Computed values

formula & system & theory & remark & E$_{TS}$ relative to the separated reactants [eV] & activation barrier relative to the adsorbed state [eV] \\
\hline
amorphous SiO$_2$ with 4.1 OH/nm² & reaction [C4H7O2]* + Ru(EtCp)2 → EtCp* + [C4H7O2]Ru(EtCp) (Ru(EtCp)2 = bis(ethylcyclopentadienyl)ruthenium) at a full inhibitor layer of butanoic acid (bound by nPrCOOH + OH* → C4H7O2* + H2O; 3.4 per nm²), less one molecule per cell,, 1.45 nm² surface unit cell & rev-vdW-DF2//r2SCAN+rVV10 & not checked against measurements; from a constrained structure, not a true saddle; one patch of a glass that a learned potential made; the slab has a lower form & 3.27 & 3.98 \\